monoclinic ordered Ga0.4Al0.6P0.2Sb0.3As0.5 (space group C2, no. 5)
functional: GGA-PBEsol
remark: doubtful: it relaxed to a cell whose proportions differ from the given one's by over 8%
calculated energy gap: 0.83 eV

(11-20)-oriented trigonal ordered Mg0.5Cd0.5S0.5Se0.5 surface (space group P3m1, no. 156), 10.4 Å thick film
functional: mBEEF
calculated energy gap: 2.88 eV

(101)-oriented tetragonal FeCu2Al4 surface (space group I4/mmm, no. 139), 3.8 Å thick film
functional: r²SCAN
calculated energy gap: 0.00 eV

(100)-oriented monoclinic ordered InAs0.4Sb0.6 surface (space group C2/m, no. 12), 11.9 Å thick film
functional: HSE
calculated energy gap: 0.00 eV
experiment: bulk InAs0.4Sb0.6 (alloy, F-43m): optical gap 0.1 eV (298 K, approximate composition of gap minimum; may be raised by Moss-Burstein shift, optical absorption)

tetragonal uranium disilicide (USi2) (space group I4_1/amd, no. 141)
functional: HSE
calculated energy gap: 0.00 eV

rhombohedral In3Te (space group R-3m, no. 166)
functional: DFT-LDA
calculated energy gap: 0.00 eV

orthorhombic Sc2Pd2Ga (space group Immm, no. 71)
functional: BEEF-vdW
calculated energy gap: 0.00 eV

orthorhombic Ca6Zn5Sn (space group Immm, no. 71)
functional: HSE
calculated energy gap: 0.00 eV